Simulation summary

formula	symmetry	case	functional	surface formation energy [J/m2]
magnesium zinc sulfide (MgZnS2)	#33	(120) surface	r2SCAN+rVV10	0.67